monoclinic hafnium(IV) oxide, Nb atom occupying a Hf lattice site next to F in an interstitial position, charge +1, spin 1/2, about C1 symmetry, nucleus: O with 1 F at 2.09 Å, 3 Hf at 2.18 to 2.23 Å and 1 O at 2.23 Å, with the most spin by DD-PBE0 on HSE06 geometries → isotropic ¹⁷O hyperfine coupling a -61.2 MHz, axial ¹⁷O hyperfine coupling b (A∥ = a + 2b) -114 MHz, quadrupole coupling eQVzz/h of ¹⁷O -11.3 MHz, net spin on the atom (in its Voronoi cell) 0.709 electrons
theta-aluminum(III) oxide, F atom occupying an O lattice site next to a Mg atom occupying an Al lattice site, charge +1, spin 1/2, on the O site with 3 Al at a mean 1.83 Å and the Al site with 6 O at a mean 1.93 Å, about C1 symmetry, nucleus: O with 3 Al at 1.77 to 1.87 Å, 2.63 Å from the atom with the most spin by r2SCAN on HSE06 geometries (remark: HSE06, which gave the structure, may spread the hole too far; in a test radical the isotropic part was over 25% off the all-electron value) → isotropic ¹⁷O hyperfine coupling a -13.0 MHz, axial ¹⁷O hyperfine coupling b (A∥ = a + 2b) -12.8 MHz
monoclinic ZrO2 [P21/c], Ge on Zr's site next to Sr on Zr's site, charge -1, spin 1/2, about C1 symmetry, nucleus: O with 1 O at 2.12 Å and 3 Zr at 2.13 to 2.16 Å, with the most spin by DD-PBE0 on HSE06 geometries (remark: this charge is never the stable one) → isotropic ¹⁷O hyperfine coupling a -67.3 MHz, axial ¹⁷O hyperfine coupling b (A∥ = a + 2b) -81.1 MHz, quadrupole coupling eQVzz/h of ¹⁷O -7.08 MHz, net spin on the atom (in its Voronoi cell) 0.496 electrons